1. Cs4O (space group I-43m): r²SCAN calculated E_gap 0.00 eV
2. Cs2CdZrSe4 (space group Fddd): r2SCAN with independent particles and HSE06's gap optical absorption coefficient α at 589 nm 0.00 per μm
3. ScHfOsIr (space group F-43m): r²SCAN magnetic moment per atom 0.00 μB/atom
4. Mg3Pd4Tl (space group Im-3m): r2SCAN, from the optical spectrum free-carrier plasma frequency ωp 5.62 eV